DFT results

Task: estimate the transition-state theory on optB88-vdW//r²SCAN+rVV10 result for the reaction Ru(dmbd)(CO)3 → Ru(dmbd)(CO)2* + CO* (Ru(dmbd)(CO)3 = tricarbonyl(2,3-dimethylbutadiene)ruthenium) at a full inhibitor layer of acetic acid (bound by AcOH → C2H3O2* + ½ H2; 5.6 per nm²) on clean TiN(100) (1.78 nm² cell, gas at 10 Pa) (remark: not checked against measurements; from a constrained structure, not a true saddle; its electronic state is in doubt; with estimated vibrations).
Answer: Arrhenius activation energy of the surface reaction starting from the adsorbed state at 250 °C 3.28 eV and log10 of the rate constant from the adsorbed state in s⁻¹ at 250 °C -19.8

Q: What does transition-state theory on optB88-vdW//r²SCAN+rVV10 give for the reaction Ru(tmm)(CO)3 → Ru(tmm)(CO)2* + CO* (Ru(tmm)(CO)3 = tricarbonyl(trimethylenemethane)ruthenium) at a full inhibitor layer of acetylacetone (enol) (bound by Hacac → C5H7O2* + ½ H2; 2.5 per nm²) on clean Ru(0001) surface (1.57 nm² cell, gas at 10 Pa) (remark: not checked against measurements; from a constrained structure, not a true saddle; the inhibitors move aside, over an unknown barrier; the top may be a constrained point on the way into the layer; with estimated vibrations)?
A: The Arrhenius activation energy of the surface reaction starting from the adsorbed state at 250 °C is 0.96 eV, the log10 of the rate constant from the adsorbed state in s⁻¹ at 250 °C is 3.6, the log k_b (base 10, backward reaction, s⁻¹) at 250 °C is -11.2 and the log10 of the reaction probability at 250 °C is -8.4.

Task: estimate the transition-state theory on r²SCAN+rVV10 result for the reaction [C8H17O3P]H* + RuO4 → [C8H17O3P]ORuO2(OH)* at a full inhibitor layer of octylphosphonic acid (bound by OctPO3H2 + OH* → PC8H18O3* + H2O; 4.1 per nm²), less one molecule per cell, on a-SiO2 with a surface OH coverage of 4.1 per nm² (1.45 nm² cell, gas at 10 Pa) (remark: not checked against measurements; an unconfirmed saddle; one patch of a glass that a learned potential made; the reference layer relaxed to a lower form; the slab has a lower form; with estimated vibrations).
Answer: Arrhenius activation energy of the surface reaction starting from the adsorbed state at 250 °C 1.21 eV, log10 of the frequency factor for reaction of the adsorbed molecule in s⁻¹ at 250 °C 12.1, log10 of the rate constant from the adsorbed state in s⁻¹ at 250 °C 0.4, log k_b (base 10, backward reaction, s⁻¹) at 250 °C -3.9 and log10 of the reaction probability at 250 °C -10.2

Task: estimate the transition-state theory on ωB97M-V//r²SCAN+rVV10 result for the reaction NH2* + HexSH → C6H13S* + NH3 (HexSH = hexanethiol) on a-Si3N4 with 4.3 NH2/nm² and 4.3 NH/nm² (1.16 nm² cell, gas at 10 Pa) (remark: r2SCAN+rVV10 missed its lab check on sticking probabilities; a higher saddle may lie on the way; its edge-sharing tetrahedra may be unusually reactive; one patch of a glass that a learned potential made; the slab has a lower form).
Answer: Arrhenius activation energy of the surface reaction starting from the adsorbed state at 250 °C 1.07 eV, log10 of the rate constant from the adsorbed state in s⁻¹ at 250 °C 1.2, log k_b (base 10, backward reaction, s⁻¹) at 250 °C 10.8 and log10 of the reaction probability at 250 °C -8.9